First-principles data

* inverse spinel NiFe2O4 in Imma, orthorhombic, transition: Curie: r2SCAN linear response, Monte Carlo Curie temperature by linear response 831 K [lab value: NiFe2O4 (Fd-3m): Curie temperature = 843 K (ferromagnetic Curie point, lower end of the magnetic transition region)]